{"formula": "F-terminated m-HfO2(-111) (18.3 F nm⁻²)", "case": "O atom (bonded to 2 H, and to Hf of the surface; donating an H bond to F) of intact adsorbed H2O, coverage 0.76 per nm²", "xc": "HSE06 ΔSCF on r2SCAN+rVV10 geometries", "remark": "not checked against measurements; the surface is metastable, as it has a lower form; a bond of the surface opens", "O 1s core-level shift with respect to O bound to 2 H atoms in gaseous H2O [eV]": 1.03}
{"formula": "hydroxyl-covered hexagonal La2O3(0001) bearing 10.0 OH groups per square nanometer", "case": "surface O atom (bonded to H and 2 La, and to Al of the adsorbate; 0.2 Å above the adsorbate-free surface's top heavy atom) beside the adsorbed product of the step O-AlCl2* + H2O → O-AlCl(OH)* + HCl (earlier: AlCl3 monomer binds at O-H and loses Cl as HCl), coverage 0.83 per nm²", "xc": "HSE06 ΔSCF on r2SCAN+rVV10 geometries", "remark": "its lab check passed, but had no case like this; one of several forms of this termination; the surface is metastable, as it has a lower form; the substrate's O line converged slowly; the product may have lower forms; a little less sure, as it converged slowly", "O 1s binding energy shift relative to the substrate peak [eV]": 3.73}
{"formula": "amorphous Ga-Zn oxide (Ga:Zn = 1:2)", "case": "O atom (neighbours Ga at 1.85 Å (which has 4 O), Zn at 1.90 Å (4 O), Zn at 1.97 Å (4 O); 3.88 Å from the defect) at interstitial H (charge -1; as H on metal; nearest metals Ga at 1.6 Å, Ga at 2.4 Å, Zn at 3.0 Å, Zn at 3.2 Å and Zn at 3.3 Å)", "xc": "r2SCAN ΔSCF", "remark": "not checked against measurements; a learned potential made the glass; usually not the lowest form at this charge; includes a lasting rearrangement of the glass; without the cell's charged background, about 0.2 eV higher per unit of positive charge", "ΔEB(O 1s) with respect to the pristine-film O average [eV]": -0.40}
{"formula": "bixbyite diindium trioxide", "case": "Mo_In–Zn_In pair, charge +2, on the In site with 6 O at 2.13 to 2.23 Å, atom: O with 1 Mo at 1.81 Å and 2 In at 2.38 Å, 1.8 Å from the defect", "xc": "r2SCAN ΔSCF", "remark": "such values missed their lab check", "ΔEB(O 1s) relative to the perfect crystal [eV]": 1.55, "O 1s BE shift due to initial-state effects, relative to the perfect lattice [eV]": 1.93, "final-state term of the O 1s CLS (referenced to the defect-free bulk) [eV]": -0.38}
{"formula": "amorphous Si3N4 with 4.3 NH2 and 4.3 NH per nm²", "case": "O atom (in a molecule with no bond to the surface; bonded to H and C; accepting an H bond from N, donating an H bond to N) of intact adsorbed EtOH, coverage 0.86 per nm²", "xc": "r2SCAN ΔSCF on r2SCAN+rVV10 geometries", "remark": "not checked against measurements; one small patch, and a learned potential made the glass; the surface is metastable, as it has a lower form", "core-level O 1s binding-energy shift relative to O bonded to H and C in gaseous EtOH [eV]": -2.37, "initial-state part of the O 1s shift (relative to O bonded to H and C in gaseous EtOH) [eV]": -0.62, "final-state (screening) part of the O 1s shift (relative to O bonded to H and C in gaseous EtOH) [eV]": -1.75}